Simulation summary

1. gas-phase reaction TaHF4 → TaF3 + HF: transition-state theory on PBE0-D3(BJ) (remark: not checked against measurements; the saddle lies below the separated products) log10 k∞ (s⁻¹) at 200 °C -16.1, log10 k∞ (s⁻¹) at 300 °C -10.9, log10 k∞ (s⁻¹) at 400 °C -7.2
2. theta-Al2O3 in C2/m, interstitial Na, in the lowest form on its migration path: DFT-HSE06 (remark: a rival form or path lies close; not checked against measurements) relaxation volume at charge +1, Fermi level at the top of the valence band 11.9 Å³, V_rel (q = +1, EF = CBM) 19.2 Å³
3. splitting of adsorbed SiH2N(C(CH3)(NCH3))(CH3) into surface-bound SiH2 and N,N'-dimethylacetamidinate fragments on the CsCl-type RuSi(110) face terminated by both ruthenium and silicon, Me-amd: N,N'-dimethylacetamidinate: rev-vdW-DF2 (remark: not checked against measurements) ΔE of reaction with adsorbates at infinite separation 0.30 eV
4. α-cristobalite SiO2(101) with single silanols (one OH per surface Si) at 4.9 per nm², reaction O-HfCl3* + glycol → O-HfCl2(OCH2CH2OH)* + HCl (co-reactant's ligand exchange; following O-H* + HfCl4 → O-HfCl3* + HCl; the grafted Hf is bonded to one O and one OH of the surface), A = 1.63 nm² per surface cell: r2SCAN+rVV10 (remark: this method missed its lab check on barriers; a lower path may exist) ΔE‡ (from the adsorbed state) 0.81 eV, apparent barrier referenced to separated reactants -0.79 eV, reverse barrier from the adsorbed products 0.07 eV, overall energy barrier including desorption (largest rise from any state to a later one) 1.19 eV
5. 4H-SiC in P63mc, F on C's site next to P on Si's site, 4H polytype, charge +1, spin 1/2, on the hexagonal site of Si and the quasi-cubic site of C, about C1 symmetry, nucleus: Si with 4 C at 1.88 to 1.91 Å, 3.09 Å from the atom with the most spin: PBEsol on HSE06 geometries N↑ − N↓ in the atom's Voronoi cell 0.012 electrons
6. zincblende gallium(III) antimonide in F-43m, No. 216, interstitial zinc: DD-RSH-CAM Zn–Ga nearest-neighbour bond length for charge +1 2.73 Å, Zn–Ga nearest-neighbour bond length for charge 0 2.70 Å
7. Ir_4 adsorbed on NH-for-N substituted TiN(111) (the next N layer fully replaced by NH), before reaction with the surface: RPBE (remark: the same calculation in r2SCAN+rVV10 missed its lab check; a lower flat form between the capping groups may have been missed; rests on an intact structure that is metastable against reacting with the surface; an idealized termination) energy of the heaped or upright form less the flat-lying form -0.49 eV
8. the reaction CoCl* + H* → Co* + HCl* on Co/Si-terminated CoSi(100): optB88-vdW//rev-vdW-DF2 (remark: this method puts whole depositions too far uphill) ΔE of reaction with adsorbates at infinite separation 1.72 eV
9. CH on O/Ir(111) at an O precoverage of 7.8 atoms/nm², in-plane cell area 1.03 nm²: rev-vdW-DF2 Bader charge on the adsorbate (net) -0.22 e, work function change upon adsorption, ΔΦ -0.23 eV, maximum harmonic vibrational wavenumber of the adsorbate 3031 cm^-1
10. gas-phase dissociative electron attachment e⁻ + TaMeCl3 → TaCl3 + CH3⁻: B2GP-PLYP-D3(BJ)//ωB97X-D3(BJ) (remark: not checked against measurements; a ground state's spin is unsure) thermodynamic threshold (T = 0 K) 2.89 eV
11. wurtzite-type AlN with scandium on 50% of the cation sites, filling adjoining basal planes sequentially, monodomain state, Al24Sc24N48 cell at its equilibrium lattice parameters: DFT (LDA) C11 282 GPa, C12 127 GPa, C13 142 GPa, C33 204 GPa, C44 69 GPa
12. gas-phase addition Mo((CH3)3CN)2(N(CH3)2)2 + H2O → Mo((CH3)3CNH)((CH3)3CN)(N(CH3)2)2(OH): PBE0-D3(BJ)//ωB97X-D3(BJ) (remark: not checked against measurements) ΔH_rxn at 298 K -9.2 kJ/mol